We ran DFT-LDA on a Mo_Ti center in NiAs-type TiS (on 1 of 18 sublattice sites) and found that its N(E) within ~0.4 eV of EF is 0.558 states/eV per atom.
We ran revPBE+D3(BJ) on Ge substituting for P (next to 1 B) in AlBP2 [C2/m] (12.5% Ge) and found that its N(E) within ~0.4 eV of EF is 0.079 states/eV per atom.
When a neutral Te_Pt center in trigonal PtSeTe [P3m1] (27-atom supercell) is calculated with DFT (PBEsol) (remark: doubtful), the N(E) within ~0.4 eV of EF is 0.364 states/eV per atom.
We ran DFT (PBE) on a neutral Ge vacancy in NaAlGe [P4/nmm] (24-atom cell) and found that its N(E) within ~0.4 eV of EF is 0.213 states/eV per atom.
We ran DFT-LDA on a neutral V_Al center in cubic Mo-Al compound MoAl₁₂ [Im3̄] (26-atom supercell) and found that its N(E) within ~0.4 eV of EF is 0.416 states/eV per atom.
We ran DFT-LDA on an Al_Ge center in trigonal tantalum germanide TaGe₂ [P3₂12] (on 1 of 18 sublattice sites) and found that its N(E) within ~0.4 eV of EF is 0.319 states/eV per atom.
We ran WC on Hf substituting for Ge (next to 6 S) in GeSSe [P-3m1] (1 in 8) and found that its N(E) within ~0.4 eV of EF is 0.226 states/eV per atom.
We ran DFT (PBEsol) on Ti3Sb [Pm-3n] and found that its N(E) within ~0.4 eV of EF is 1.482 states/eV per atom.
We ran DFT (PBE) on an In_Sn center in cubic ordered Sn₀.₅Ge₀.₅ [F4̄3m] (on 1 of 16 sublattice sites) (remark: doubtful) and found that its N(E) within ~0.4 eV of EF is 0.127 states/eV per atom.
When a Fe_Al center (next to 8 Al, 3 Hf and 1 Nb) in monoclinic Hf-Nb-Al compound HfNbAl₆ [C2/m] (on 1 of 18 sublattice sites) is calculated with r2SCAN meta-GGA, the N(E) within ~0.4 eV of EF is 0.317 states/eV per atom, the spin polarisation in the vicinity of the Fermi level is 4.65 %, the cell spin magnetic moment is 2.654 Bohr magnetons and the maximum local spin moment is 2.872 Bohr magnetons.
When a neutral V_Si center in trigonal BaSi₂ (54-atom supercell) is calculated with DFT (PBE), the N(E) within ~0.4 eV of EF is 0.365 states/eV per atom.
When a Br_Se center (site 1 of 2) in alpha-AuSe (on 1 of 12 sublattice sites) is calculated with r2SCAN meta-GGA, the N(E) within ~0.4 eV of EF is 0.176 states/eV per atom.